Simulation summary

Ti₆Ga₂C (P4/mmm)
functional: r2SCAN
bulk modulus B0: 136 GPa